When As at an interstitial site in β-trisilicon tetranitride (charge state +2, 1 unpaired electron) is calculated with r²SCAN (remark: rough, as an atom is too loosely held to be harmonic), the longitudinal force constant ΦL(As–N) for the 6 N atoms nearest to As is -1.1 eV/Å².